Simulation summary

[HSE06 hybrid DFT] LiBSe2 (I-42d): calculated least direct gap = 2.76 eV, calculated band gap with spin-orbit coupling = 2.72 eV
[HSE06 hybrid DFT] CuCd2GaS4 (I-4), temperature: 300: lattice thermal conductivity along c at 300 K by the Boltzmann equation in HSE06 = 6.07 W/(m K)